DFT results

HSE06 hybrid DFT run on Hg₂SnF₆ in R3̄ finished: E_f = -1.97 eV per atom
r2SCAN meta-GGA run on Ba2CoRuO6 in P63mc finished: E_f = -2.08 eV per atom
DFT (PBE) run on Ba5Re2N8 in P-4 finished: E_f = -0.69 eV per atom
r2SCAN meta-GGA run on Mg₂Mn₃Si₅P₁₀ in P1 finished: E_f = -0.41 eV per atom
DFT (PBE) run on SrPtTl₂ in Cmcm finished: E_f = -0.45 eV per atom
LAK run on K₂Mg₃SiP₄ in C222 finished: E_f = -0.68 eV per atom
r2SCAN meta-GGA run on LiBiO₂ in Ibam finished: E_f = -1.50 eV per atom
r2SCAN meta-GGA run on BaCaAuCl2F3 in Cmme finished: E_f = -2.97 eV per atom
r2SCAN meta-GGA run on CsCuI₂ in I4̄2d finished: E_f = -0.95 eV per atom
rev-vdW-DF2 run on 1T-tantalum(IV) selenide finished: E_f = -0.80 eV per atom
r2SCAN meta-GGA run on MnOsF6 in P-1 finished: E_f = -2.27 eV per atom
r2SCAN meta-GGA run on ZrSeS in P3m1 finished: E_f = -1.69 eV per atom